LaPd3Ge (space group Imma) / DFT-PBEsol / Debye temperature from elastic wave velocities 223.5 K
W2RuAl3 (space group R-3m) / DFT-PBEsol / V/N 14.3 A^3/atom
C14H14Cl2ZnN2O (space group P-1), on the lattice of C14H14Cl2HgN2O / r2SCAN+D3(BJ) (remark: doubtful) / hole conductivity effective mass (directional harmonic mean) 2.267 m_0
Co6PtGe4 (space group #156) / optB86b-vdW / electronic density of states near the Fermi level (within about 0.4 eV) 1.103 states/eV per atom / spin polarization near EF -35.93 % / largest single-site spin moment (m_max) 1.364 μ_B
AuNi5 (space group C2/m), at 16 GPa / DFT (r2SCAN) / magnetization M 0.55 μB per atom
TaCo4Al5 (space group P4/mmm) / HISS / C33 354.4 GPa / C44 170.4 GPa / Poisson's ratio (Voigt–Reuss–Hill average) 0.199 / longitudinal sound velocity vl (polycrystalline) 7.305 km s⁻¹ / transverse wave speed cT in a polycrystalline solid 4.476 km s⁻¹ / Debye temperature from elastic wave velocities 642.9 K
C12H4Sb2Se2 (space group #2) / rVV10 / electronic density of states near the Fermi level (within about 0.4 eV) 0.123 states/eV per atom
ordered ZrS1.5Se0.5, two-dimensional crystal / DFT (r2SCAN) / hole conductivity effective mass (directional harmonic mean) 0.254 m_0
Ba2CeSnO6 (space group #225) / AM05+U (remark: doubtful) / hole conductivity effective mass (directional harmonic mean) 1.580 m_0
NbZrW2C4 (space group #74), Imma order with 46% unlike pairs / hybrid DFT (HSE06) / electronic density of states near the Fermi level (within about 0.4 eV) 0.284 states/eV per atom
SrV10O15 (space group #64), +1% uniaxial strain along [010] / DFT-PBEsol / largest single-site spin moment (m_max) 1.257 μ_B / strain energy 0.848 meV/atom / tension-positive uniaxial stress 2.113 GPa
CuAu-type copper indium sulfide / DFT-PBEsol / C44 35.62 GPa / Poisson's ratio (Voigt–Reuss–Hill average) 0.345 / longitudinal sound velocity vl (polycrystalline) 4.801 km s⁻¹ / transverse wave speed cT in a polycrystalline solid 2.334 km s⁻¹ / Debye temperature from elastic wave velocities 284.0 K [measured: CuInS2 (I-42d): Debye temperature = 264 K (bulk)]